First-principles data

With DFT-PBEsol, we obtain for Cu4ICl3 (P-43m) (-3% biaxial strain in the (111) plane) a V/N of 20.0 Å^3/atom. With DFT-r2SCAN, we obtain for orthorhombic ordered Ta0.5Nb0.5As0.5P0.5 (Imm2, orthorhombic) (+1.5% biaxial strain in the (001) plane, other dimensions held) (remark: doubtful: the average over energy may be far from the value at the Fermi level itself, and can even change the other way) an electronic density of states near the Fermi level (within about 0.2 eV) of 0.158 states/eV per atom. Calculations on Mo3WS8 (Imm2) (-2% biaxial strain in the (010) plane) with PET-OMat-S+D3(BJ) (machine-learned potential) yield an energy relative to the unstrained structure of 11.85 meV per atom and an average in-plane normal stress (+ tensile, − compressive) of -5.521 GPa. With PET-OMAD-S (machine-learned potential), we obtain for rhombohedral LaRbS2 (R-3m, rhombohedral) (+2.4% biaxial strain in the (10-10) plane) an energy relative to the unstrained structure of 5.996 meV per atom and an average in-plane normal stress (+ tensile, − compressive) of 1.358 GPa. With SevenNet-l3i5 (machine-learned potential), we obtain for rhombohedral ordered Ge0.2Si0.8C (R3m, rhombohedral) a softest optical mode frequency at q = 0 (negative if unstable) of 62.70 cm⁻¹. With rVV10, we obtain for an isolated sheet of MoW2S6 (-1% biaxial strain in its plane) an ionization energy of 5.86 eV. Calculations on trigonal Cd5ZnTe6 (P31m, trigonal) (-2% biaxial strain in the (0001) plane) with PBEsol+D3 yield a calculated band gap Eg of 0.62 eV. With DFT (LDA), we obtain for KInF4 (I-4m2) (remark: doubtful) a softest optical mode frequency at q = 0 (negative if unstable) of -148.6 cm⁻¹.